With EAM (force field), we obtain for MoFe3Co in P1 (remark: doubtful: the cell and its end members may not have kept one structure) an energy of mixing from MoFe4 and MoCo4 in the I4/m structure of -18.46 meV/atom.
With CHGNet 0.3.0 (machine-learned potential), we obtain for triclinic MoFeCo3 in P1 (remark: doubtful: the cell and its end members may not have kept one structure) an energy of mixing from MoFe4 and MoCo4 in the I4/m structure of 23.00 meV/atom.